Formula, System, Functional, Remark, Result
SF4CF3 + F⁻ channel of DEA to gaseous CF3SF5, parent molecule: trifluoromethylsulfur pentafluoride, ωB97M-V//ωB97X-D3(BJ), not checked against measurements, thermodynamic energy threshold E_thr at 0 K 1.01 eV
elementary step MoO2Br2* → MoO2Br* + Br* on O-covered Mo(110) with 10.7 preadsorbed O atoms per nm², 1.12 nm² cell, rev-vdW-DF2, "this method missed its lab check on clean surfaces' barriers; the layer rearranges into a higher form than its reference, and a lower one may exist; it may split as it lands; the layer has a lower arrangement that the search missed; the barrier may be too high, as the path starts above the reactants' lowest state", activation energy from the adsorbed reactant 0.67 eV
gas-phase reaction [W(OMe)5]2 → 2 W(OMe)5, -, a collision-limit estimate on PBE0-D3(BJ), not checked against measurements; a ground state's spin is unsure, "upper-bound log10 k(p→∞) at 200 °C, with k in s⁻¹ 6.5; upper-bound log10 k(p→∞) at 300 °C, with k in s⁻¹ 9.1; upper-bound log10 k(p→∞) at 400 °C, with k in s⁻¹ 10.9"
bare α-Al2O3 (0001) substrate, "Cl atom (bonded to Al, and to Al of the surface) of intact adsorbed AlMe2Cl, coverage 0.73 per nm²", PBEsol ΔSCF on r2SCAN+rVV10 geometries, not checked against measurements, core-level Cl 2p3/2 binding-energy shift (relative to Cl bonded to Al in gaseous AlMe2Cl) -0.46 eV